compound & space group & system & theory & result \\
\hline
FeIr5 & Cmmm & ε_[100] = -1.2%, uniaxial & HSE06 & computed electronic band gap 0.00 eV \\
CaCdAl8O14 & C2 & - & r²SCAN & electron effective mass m* 0.46 m_e \\